First-principles data

## Ni₂Ti₃Zr₂ (space group C2/m, monoclinic), Co(Ni) defect, 1 in every 8 substituted
r²SCAN results
length of lattice vector a: 10.27 Å
lattice constant b: 3.962 Å
unit cell dimension c: 6.659 Å
mean dopant-site bond length (CN = 10): 2.702 Å
change in cell volume per atom: -0.284 %

## Ti₄O₅ (space group I4/m, tetragonal), Cd(Ti) defect, dopant: Cd, 25%
r²SCAN results
unit cell dimension c: 4.019 Å
mean dopant-site bond length (CN = 6): 2.264 Å
change in cell volume per atom: 14.69 %

## Al₃BP₃As (space group Pmm2, orthorhombic), Se(As) defect, 1 in every 4 substituted
HSE results
remark: doubtful: it includes the strain energy of another functional's geometry
substitution energy: 0.3 eV

## Al₆PtSr (space group P4/mmm, tetragonal), V(Pt)⁰ defect, 32-atom supercell, referenced to the pure elements
r²SCAN results
E_form: 4.4 eV